Computed values

| Crystal | Space group | Method | Computed E_gap [eV] |
|---|---|---|---|
| Fe3In5O12 | P-6m2 | r²SCAN | 0.92 |